r2SCAN predicts that a Zn atom (neighbours O at 1.86, 1.89 and 1.90 Å; nearest metal Ga at 2.96 Å) in underdense amorphous InGaZnO₄ of density 4.75 g/cm³ (undefected host, quenched structure no. 2) (remark: not checked against measurements; a learned potential made the glass) has an initial-state ΔBE(Zn 1s) vs. the Zn mean in the defect-free film of 0.74 eV.